Relaxed structures from a DFT study of Sr on Hf's site next to interstitial F in HfO2 (P21/c)

They can include metastable forms and reference structures, such as a clean host or a free molecule. Learned potentials proposed many of the starting structures, and made any amorphous part.

A periodic cell (FHf47O96Sr, charge -3), relaxed in HSE06:
145
Lattice="-4.2463 10.3485 -5.2284 4.2463 10.3485 5.2284 11.134 -5.1742 -5.2284" pbc="T T T"
Hf 7.788 7.565 -8.941
O 6.212 6.42 -7.983
O 6.695 3.915 -7.792
O 6.685 9.097 -7.731
O 3.405 6.86 -7.052
O 8.486 6.996 -7.061
O 8.476 1.748 -6.998
Hf 5.112 2.813 -6.766
Hf 0.007 8.009 -6.753
Hf 5.103 7.995 -6.766
Hf 7.318 5.437 -6.373
Hf 7.342 0.181 -6.306
Hf 2.195 5.398 -6.301
Hf 2.221 10.614 -6.325
Hf 7.322 10.586 -6.322
O 9.125 4.522 -6.202
O 9.119 -0.879 -6.127
O 3.818 4.24 -6.013
O 3.919 9.447 -6.01
O -1.2 9.479 -6.007
O 9.058 9.497 -6.027
O 5.677 1.257 -5.474
O 10.891 -3.866 -5.356
O 10.979 1.262 -5.366
O 5.738 6.578 -5.364
O 10.907 11.686 -5.373
O 6.138 4.028 -5.296
O 0.619 6.517 -5.326
O 10.917 6.549 -5.334
O 0.636 11.686 -5.29
O 5.794 11.691 -5.296
O 1.11 9.023 -5.109
O 6.258 9.059 -5.115
F 9.355 2.809 -4.6
O 8.093 6.147 -4.532
O 8.022 0.54 -4.437
O 2.933 6.07 -4.432
O -2.184 11.208 -4.408
O 2.942 11.22 -4.376
O 8.109 11.261 -4.446
Hf 9.793 -0.227 -4.172
Hf 4.646 4.977 -4.151
Hf 9.802 15.299 -4.164
Hf 9.737 4.933 -4.148
Hf -0.457 10.128 -4.114
Hf 4.665 10.147 -4.137
Hf 9.802 10.144 -4.144
Hf 4.661 15.298 -4.068
Sr 7.03 2.505 -3.766
Hf 11.993 2.368 -3.717
Hf 12.02 7.537 -3.709
Hf 1.747 7.565 -3.683
Hf 6.896 7.562 -3.735
Hf 1.767 12.725 -3.669
Hf 6.891 12.712 -3.694
Hf 12.028 12.731 -3.704
O 8.674 -1.818 -3.458
O 3.457 3.458 -3.426
O -1.62 8.599 -3.409
O 3.479 8.647 -3.41
O 8.608 8.672 -3.398
O -1.619 13.819 -3.429
O 8.597 13.829 -3.412
O 3.44 13.854 -3.281
O 8.475 4.181 -2.832
O 5.328 6.504 -2.789
O 10.461 11.614 -2.781
O 10.449 1.243 -2.72
O 0.194 6.438 -2.714
O 10.471 6.414 -2.74
O 0.191 11.609 -2.707
O 5.304 11.622 -2.714
O 5.326 16.801 -2.701
O 5.216 1.189 -2.621
O 5.858 -1.272 -2.506
O 0.681 3.916 -2.511
O 10.995 3.869 -2.501
O 0.673 9.092 -2.494
O 5.802 9.122 -2.507
O 10.929 9.071 -2.503
O 0.669 14.28 -2.473
O 5.79 14.268 -2.483
O 5.624 4.05 -2.436
O 2.476 1.729 -1.798
O 12.789 1.693 -1.842
O 2.538 6.877 -1.828
O 7.651 6.867 -1.84
O 12.774 6.874 -1.818
O 7.632 12.043 -1.838
O 2.503 12.07 -1.769
O 2.531 17.25 -1.799
O 7.753 1.657 -1.67
Hf -0.875 2.78 -1.547
Hf 4.242 2.788 -1.527
Hf 9.32 2.894 -1.471
Hf 4.255 7.965 -1.547
Hf 9.35 7.964 -1.526
Hf 4.217 13.149 -1.487
Hf -0.905 13.167 -1.517
Hf -0.947 7.993 -1.435
Hf 1.334 0.21 -1.088
Hf 1.357 5.379 -1.097
Hf 6.52 5.352 -1.101
Hf 11.582 5.378 -1.11
Hf 1.318 10.551 -1.073
Hf 6.472 10.559 -1.079
Hf 1.341 15.748 -1.084
O 3.045 4.28 -0.783
O 13.305 4.281 -0.813
O 8.142 9.427 -0.781
O 3.072 9.481 -0.817
O 3.046 14.668 -0.769
O 8.034 4.133 -0.479
O 4.935 6.48 -0.154
O 9.998 6.467 -0.122
O 4.896 11.665 -0.103
O 0.262 3.809 0.091
O 10.48 3.865 0.128
O 5.369 9.001 0.111
O 10.468 8.958 0.094
O 0.329 9.054 0.094
O 0.24 14.214 0.125
O 5.339 14.19 0.128
O 0.242 19.357 0.09
O 5.358 3.829 0.154
O 12.321 6.023 0.779
O 2.116 6.067 0.788
O 7.241 6.105 0.813
O 2.085 11.212 0.812
O 7.208 11.22 0.8
O 2.058 16.381 0.829
Hf 3.809 4.963 1.072
Hf 3.788 10.118 1.075
Hf 8.971 10.18 1.093
Hf 3.786 15.314 1.111
Hf 11.154 7.534 1.519
Hf 6.053 7.56 1.522
Hf 6.022 12.714 1.526
O 2.621 8.618 1.798
O 7.747 8.681 1.845
O 2.628 13.775 1.784
O 4.481 6.442 2.477
O 4.443 11.587 2.489
O 4.932 9.096 2.722
Hf 3.355 7.967 3.672

A periodic cell (FHf47O96Sr, charge -3), relaxed in DD-r2SCAN (22% exact exchange):
145
Lattice="-4.2408 10.328 -5.2028 4.2408 10.328 5.2028 11.0645 -5.164 -5.2028" pbc="T T T"
Hf 7.724 7.552 -8.902
O 6.153 6.405 -7.942
O 6.645 3.909 -7.761
O 6.636 9.082 -7.702
O 3.356 6.864 -7.005
O 8.413 6.996 -7.016
O 8.399 1.763 -6.948
Hf 5.07 2.804 -6.733
Hf -0.013 7.988 -6.719
Hf 5.062 7.974 -6.736
Hf 7.287 0.178 -6.279
Hf 2.164 5.385 -6.27
Hf 7.266 5.422 -6.346
Hf 2.189 10.586 -6.296
Hf 7.266 10.561 -6.294
O 9.073 4.517 -6.185
O 9.073 -0.852 -6.119
O 3.795 4.249 -6.002
O 3.894 9.443 -5.997
O -1.2 9.477 -5.993
O 9.008 9.494 -6.017
O 5.629 1.254 -5.443
O 10.817 -3.856 -5.327
O 10.904 1.26 -5.336
O 6.099 4.018 -5.274
O 0.593 6.506 -5.294
O 10.841 6.533 -5.304
O 5.688 6.562 -5.337
O 0.612 11.661 -5.262
O 5.743 11.669 -5.268
O 10.832 11.663 -5.344
O 1.097 9.003 -5.089
O 6.218 9.037 -5.098
F 9.295 2.811 -4.568
O 8.036 6.126 -4.508
O 7.96 0.523 -4.403
O 2.892 6.039 -4.395
O -2.2 11.165 -4.371
O 8.043 11.218 -4.41
O 2.903 11.18 -4.339
Hf 9.735 -0.223 -4.153
Hf 9.678 4.927 -4.128
Hf 4.615 4.968 -4.132
Hf -0.465 10.11 -4.095
Hf 4.631 10.127 -4.118
Hf 9.745 10.125 -4.125
Hf 9.744 15.271 -4.145
Hf 4.631 15.266 -4.043
Sr 6.989 2.5 -3.752
Hf 11.923 2.364 -3.702
Hf 6.851 7.548 -3.72
Hf 11.95 7.524 -3.694
Hf 1.727 7.552 -3.666
Hf 1.748 12.701 -3.652
Hf 6.845 12.688 -3.676
Hf 11.957 12.708 -3.688
O 8.636 -1.834 -3.463
O 3.443 3.431 -3.428
O -1.609 8.562 -3.41
O 3.464 8.61 -3.409
O 8.569 8.637 -3.398
O -1.606 13.769 -3.431
O 8.559 13.781 -3.414
O 3.424 13.808 -3.27
O 8.415 4.188 -2.808
O 5.292 6.487 -2.775
O 10.396 11.588 -2.764
O 10.379 1.242 -2.705
O 0.178 6.424 -2.695
O 10.408 6.4 -2.723
O 0.178 11.584 -2.69
O 5.264 11.595 -2.696
O 5.288 16.764 -2.683
O 5.178 1.182 -2.608
O 5.828 -1.27 -2.5
O 0.676 3.91 -2.505
O 10.932 3.865 -2.498
O 0.667 9.075 -2.487
O 5.774 9.102 -2.501
O 10.876 9.056 -2.499
O 5.763 14.239 -2.474
O 0.664 14.253 -2.468
O 5.591 4.04 -2.429
O 2.446 1.741 -1.775
O 12.706 1.708 -1.817
O 2.508 6.879 -1.803
O 7.602 6.863 -1.822
O 12.691 6.882 -1.79
O 7.579 12.033 -1.814
O 2.5 17.232 -1.775
O 7.698 1.666 -1.65
O 2.471 12.064 -1.739
Hf -0.875 2.772 -1.54
Hf 4.218 2.777 -1.521
Hf 9.272 2.883 -1.464
Hf 4.234 7.941 -1.539
Hf 9.303 7.942 -1.522
Hf -0.903 13.135 -1.512
Hf 4.194 13.119 -1.476
Hf -0.943 7.97 -1.43
Hf 1.323 0.204 -1.085
Hf 6.497 5.327 -1.103
Hf 1.345 5.363 -1.093
Hf 11.521 5.363 -1.106
Hf 1.308 10.525 -1.069
Hf 6.436 10.532 -1.075
Hf 1.33 15.711 -1.08
O 3.04 4.287 -0.797
O 13.251 4.292 -0.83
O 8.111 9.419 -0.794
O 3.068 9.478 -0.83
O 3.043 14.659 -0.78
O 8 4.119 -0.469
O 4.909 6.463 -0.153
O 9.941 6.451 -0.118
O 4.867 11.641 -0.097
O 0.266 3.799 0.084
O 5.34 3.816 0.146
O 10.439 3.853 0.122
O 10.424 8.935 0.085
O 0.331 9.03 0.088
O 5.348 8.977 0.103
O 0.245 14.181 0.117
O 5.32 14.159 0.123
O 0.246 19.315 0.082
O 2.094 6.033 0.801
O 12.249 5.99 0.791
O 7.199 6.073 0.823
O 2.063 11.166 0.827
O 7.162 11.177 0.811
O 2.035 16.326 0.843
Hf 3.798 4.954 1.063
Hf 3.775 10.098 1.069
Hf 8.931 10.159 1.086
Hf 3.772 15.286 1.107
Hf 6.027 7.544 1.51
Hf 11.103 7.52 1.509
Hf 5.996 12.69 1.518
O 2.626 8.58 1.771
O 7.726 8.644 1.82
O 2.635 13.725 1.755
O 4.46 6.426 2.467
O 4.422 11.56 2.482
O 4.922 9.078 2.701
Hf 3.351 7.946 3.652

A periodic cell (FHf47O96Sr, charge -3), relaxed in r2SCAN:
145
Lattice="-4.2421 10.3633 -5.2226 4.2421 10.3633 5.2226 11.0983 -5.1817 -5.2226" pbc="T T T"
Hf 7.754 7.572 -8.936
O 6.177 6.424 -7.973
O 6.677 3.92 -7.787
O 6.666 9.114 -7.729
O 8.433 1.767 -6.975
O 3.377 6.888 -7.029
O 8.443 7.023 -7.039
Hf 5.094 2.817 -6.757
Hf 5.085 8.007 -6.759
Hf 0.001 8.021 -6.744
Hf 7.292 5.443 -6.372
Hf 7.313 0.183 -6.305
Hf 2.178 5.408 -6.297
Hf 2.203 10.627 -6.32
Hf 7.29 10.601 -6.319
O 9.105 4.536 -6.216
O 9.102 -0.857 -6.144
O 3.812 4.264 -6.028
O -1.193 9.511 -6.019
O 3.912 9.476 -6.022
O 9.037 9.529 -6.042
O 5.648 1.26 -5.465
O 10.935 1.264 -5.359
O 5.706 6.586 -5.358
O 10.862 11.704 -5.365
O 10.846 -3.87 -5.348
O 6.125 4.033 -5.291
O 0.599 6.529 -5.317
O 10.871 6.557 -5.327
O 0.618 11.701 -5.283
O 5.761 11.708 -5.289
O 1.112 9.033 -5.107
O 6.245 9.067 -5.115
F 9.317 2.82 -4.596
O 8.063 6.146 -4.524
O 7.988 0.524 -4.42
O 2.907 6.058 -4.409
O -2.196 11.203 -4.385
O 2.918 11.217 -4.352
O 8.07 11.255 -4.423
Hf 9.767 -0.229 -4.168
Hf 9.775 15.317 -4.159
Hf 9.709 4.94 -4.145
Hf 4.632 4.982 -4.146
Hf -0.459 10.139 -4.109
Hf 4.651 10.157 -4.131
Hf 9.775 10.155 -4.139
Hf 4.649 15.314 -4.058
Sr 7.008 2.505 -3.764
Hf 11.954 2.368 -3.717
Hf 11.983 7.545 -3.709
Hf 1.734 7.573 -3.683
Hf 6.87 7.569 -3.736
Hf 1.755 12.739 -3.666
Hf 6.865 12.726 -3.692
Hf 11.988 12.745 -3.705
O 8.659 -1.841 -3.477
O 3.458 3.441 -3.445
O -1.609 8.591 -3.427
O 3.476 8.639 -3.425
O 8.593 8.665 -3.413
O -1.606 13.815 -3.447
O 8.583 13.827 -3.429
O 3.438 13.851 -3.29
O 8.442 4.197 -2.826
O 5.304 6.508 -2.785
O 10.421 11.625 -2.775
O 10.403 1.247 -2.718
O 0.179 6.445 -2.708
O 10.433 6.421 -2.737
O 0.179 11.622 -2.702
O 5.277 11.633 -2.708
O 5.3 16.822 -2.696
O 5.191 1.186 -2.619
O 5.85 -1.272 -2.508
O 0.686 3.924 -2.513
O 10.967 3.878 -2.506
O 0.676 9.105 -2.495
O 5.795 9.133 -2.508
O 10.908 9.086 -2.505
O 0.673 14.302 -2.475
O 5.784 14.289 -2.482
O 5.612 4.054 -2.435
O 2.456 1.748 -1.779
O 12.739 1.714 -1.821
O 2.517 6.905 -1.807
O 7.624 6.884 -1.827
O 12.726 6.906 -1.795
O 7.6 12.076 -1.818
O 2.509 17.294 -1.777
O 7.719 1.674 -1.651
O 2.481 12.106 -1.743
Hf -0.871 2.785 -1.544
Hf 4.232 2.791 -1.522
Hf 9.299 2.9 -1.467
Hf 4.246 7.975 -1.543
Hf 9.329 7.974 -1.526
Hf -0.902 13.186 -1.516
Hf 4.208 13.168 -1.481
Hf -0.942 8.001 -1.437
Hf 1.326 0.21 -1.091
Hf 1.35 5.386 -1.1
Hf 6.505 5.356 -1.104
Hf 11.548 5.387 -1.113
Hf 1.31 10.566 -1.075
Hf 6.451 10.573 -1.081
Hf 1.333 15.771 -1.086
O 3.048 4.303 -0.802
O 13.281 4.307 -0.835
O 3.074 9.512 -0.836
O 8.129 9.452 -0.801
O 3.051 14.71 -0.788
O 8.018 4.142 -0.479
O 4.915 6.487 -0.154
O 9.962 6.474 -0.121
O 4.874 11.681 -0.099
O 0.271 3.81 0.085
O 10.465 3.865 0.125
O 5.364 9.008 0.106
O 10.451 8.965 0.088
O 0.336 9.06 0.09
O 0.249 14.229 0.12
O 5.336 14.206 0.126
O 0.25 19.38 0.085
O 5.354 3.828 0.15
O 12.278 6.01 0.796
O 2.098 6.053 0.807
O 7.213 6.093 0.833
O 2.067 11.204 0.832
O 7.179 11.215 0.816
O 2.041 16.381 0.848
Hf 3.805 4.966 1.071
Hf 3.783 10.128 1.075
Hf 8.953 10.19 1.093
Hf 3.781 15.333 1.112
Hf 11.125 7.541 1.513
Hf 6.036 7.567 1.517
Hf 6.007 12.728 1.521
O 2.628 8.608 1.775
O 7.74 8.674 1.825
O 2.637 13.772 1.76
O 4.463 6.447 2.475
O 4.425 11.599 2.489
O 4.932 9.111 2.715
Hf 3.354 7.978 3.668
